Calculated properties

[optB88-vdW] Sc9Bi3CN2 [P-3m1] (remark: doubtful: it includes the strain energy of another functional's geometry): energy of mixing ΔE_mix (reference states: Sc3BiN and Sc3BiC, both in space group Pm-3m) = -1.793 meV/atom